First-principles data

| Formula | Case | Theory | Remark | Initial-state O 1s binding-energy shift (relative to its element's mean in the defect-free film) [eV] | Initial-state O 1s binding-energy shift (relative to the same atom without the defect) [eV] |
|---|---|---|---|---|---|
| amorphous InGaZnO4 with a low mass density of 5.24 g cm⁻³ | O atom (bonded to 1 In, 1 Ga and 1 Zn; to 1 In and 2 Ga without the defect; 3.88 Å from the defect) at interstitial H (charge +1; as a hydroxyl; nearest metals Ga at 2.4 Å, Ga at 2.5 Å, Zn at 2.9 Å, Zn at 3.1 Å and Ga at 3.2 Å) | DFT-r2SCAN | not checked against measurements; a learned potential made the glass; without the cell's charged background, about 0.2 eV higher per unit of positive charge; with the core hole its sign may differ | -0.51 | -0.53 |
| amorphous indium zinc oxide with an atomic In:Zn ratio of 1:3 | O atom (bonded to 2 In and 1 Zn; to 3 In and 1 Zn without the defect; 1.55 Å from the defect) at interstitial H (charge +1; as a hydroxyl; nearest metals Zn at 2.4 Å, Zn at 2.5 Å, Zn at 2.5 Å, Zn at 2.5 Å and In at 2.6 Å) | DFT-r2SCAN | not checked against measurements; a learned potential made the glass; without the cell's charged background, about 0.2 eV higher per unit of positive charge; with the core hole its sign may differ | 0.01 | 0.14 |
| amorphous 2:1:1 indium-gallium-zinc oxide | O atom (bonded to 1 In, 1 Ga and 1 Zn; 2.65 Å from the defect) at an O vacancy holding two H (charge +2; as one H on metal and a hydroxyl; the missing O was bonded to 2 In and 2 Zn; nearest metals Zn at 1.9 Å, In at 2.2 Å, In at 2.2 Å, Zn at 2.6 Å and Zn at 3.5 Å) | DFT-r2SCAN | not checked against measurements; a learned potential made the glass; without the cell's charged background, about 0.2 eV higher per unit of positive charge; with the core hole its sign may differ | -0.17 | 0.21 |
| amorphous gallium zinc oxide with an atomic Ga:Zn ratio of 1:1 | O atom (bonded to 2 Ga and 1 Zn; 3.18 Å from the defect) at an O vacancy (charge 0; the missing O was bonded to 2 Ga and 2 Zn; nearest metals Ga at 1.4 Å, Ga at 1.6 Å, Zn at 2.3 Å, Zn at 2.8 Å and Zn at 2.9 Å) | DFT-r2SCAN | not checked against measurements; a learned potential made the glass; with the core hole its sign may differ | -0.60 | -0.20 |